Calculated properties

With hybrid DFT (HSE06), we obtain for CrMnLaCaO6 in Pc a size of the largest magnetic moment inside any manganese atomic sphere of 2.55 μ_B and a size of the largest magnetic moment inside any chromium atomic sphere of 2.40 μ_B.
Calculations on TiV2Ru in Immm with DFT (r2SCAN) yield a density of states at the Fermi level of 0.56 per eV per atom.
With DFT (r2SCAN), we obtain for the hafnium zinc carbide Hf2Zn2C in R-3m a nearest-neighbour bond length d(Hf–C) of 2.25 angstrom and a nearest-neighbour Zn–Zn distance of 2.65 angstrom.
Calculations on the Pd-Au-Zn-Al compound PdAuZnAl in F-43m with DFT (r2SCAN) yield a Fermi-level density of states g(E_F) in the presence of SOC of 0.27 per eV per atom.
Calculations on At2Br in C2 with r2SCAN+rVV10 yield an E(VB) − E(VB−1) of 0.03 eV.
Calculations on Ba4YPu3O12 in P-1 with r2SCAN+U yield a total magnetic moment per atom of 0.15 μ_B/atom.
Calculations on the Mg-Pt-Ga compound Mg2Pt2Ga3 in C2/m with DFT (r2SCAN) yield a ΔE_f of -0.69 eV atom⁻¹.
Calculations on the Ta-Cr-In compound Ta3Cr8In in P3m1 with DFT (r2SCAN) yield an average Ta Bader charge of 0.70 e, an average Cr Bader charge of -0.26 e and an average In Bader charge of -0.05 e.
Calculations on MoCrPd6 in P4/mmm with DFT (r2SCAN) yield an electric field gradient V_zz at Cr of -1.18 ×10²¹ V/m², a quadrupole asymmetry parameter for chromium of 0.00, a Cr NQCC (absolute value) of 4.26 MHz and a position of the highest-frequency peak in the chromium NQR spectrum of 2.13 MHz.
With DFT (r2SCAN), we obtain for the lanthanum silver gold germanide La2AgAu3Ge4 in P-4m2 a CIELAB lightness L* of 78, an a* value of -1, a color parameter b* of 0.00 and a C* of 1.
With r2SCAN+U, we obtain for majindeite (Mo3Mg2O8) an electric field gradient V_zz at Mo of -8.42 ×10²¹ V/m², a quadrupole asymmetry parameter for molybdenum of 0.48, a Mo NQCC (absolute value) of 4.48 MHz and a position of the highest-frequency peak in the molybdenum NQR spectrum of 1.29 MHz.
With DFT (r2SCAN), we obtain for the Sr-La-Mg-In compound SrLaMgIn in P4mm an electric field gradient V_zz at In of -5.73 ×10²¹ V/m², a quadrupole asymmetry parameter for indium of 0.00, an In NQCC (absolute value) of 107 MHz and a position of the highest-frequency peak in the indium NQR spectrum of 17.8 MHz.